First-principles data

| formula | symmetry | system | theory | remark | highest optical phonon frequency at Γ [1/cm] |
|---|---|---|---|---|---|
| TiGa<sub>2</sub>AlP<sub>4</sub> | Pm, no. 6 | - | PET-OMat-S (machine-learned potential) | without LO-TO splitting | 418 |
| Li2InSn | Fm-3m | at 6 GPa | PBEsol | without LO-TO splitting | 344 |
| Y<sub>2</sub>NiMnO<sub>6</sub> | P-6m2, no. 187 | - | MACE-MPA-0 (machine-learned potential) | without LO-TO splitting | 670 |
| CdInS<sub>2</sub>Cl | P2/m, no. 10 | - | LDA | without LO-TO splitting | 350 |